Calculated properties

hybrid DFT (HSE06) run on strontium metatantalate (P3̄1m) finished: average electron effective mass = 1.43 m₀
DFT-PBEsol run on Cs2CuAuCl2Br4 (I4/mmm), -2% uniaxial strain along [100] finished: average electron effective mass = 0.24 m₀
HISS run on CH4N2O (P21212), at 1 GPa finished: average electron effective mass = 1.96 m₀
r2SCAN+D3(BJ) run on phosphorus(III) fluoride (Ama2), biaxially strained by +0.75% in the (100) plane finished: average electron effective mass = 2.03 m₀